Computed values

1. carborundum (#156), Rh_Si (site 5 of 5), 1 out of 20: DFT-r2SCAN (remark: doubtful: the moment doesn't fit the electron count, so bands are partly filled on this k-mesh) cell spin magnetic moment 0.501 Bohr magnetons, highest spin magnetic moment among all atomic sites 0.227 Bohr magnetons